Computed values

crystal  system  functional  remark  E_IS relative to neutral DB + NH₃(g) [eV]
Si dangling-bond defect (nearest neighbors: two O, one Si) near the Si₀.₇₅Ge₀.₂₅(110)/SiO₂ interface with the Si₀.₇₅Ge₀.₂₅ epitaxially strained to Si  1.4 Å into the amorphous SiO2 from interface 1, total charge 0, reaction: Si• + NH3 → Si-NH2 + H  r²SCAN  one path at one site in one model; the released atom ends up bonded, not free; an end point may not be fully relaxed; not checked against measurements  0.22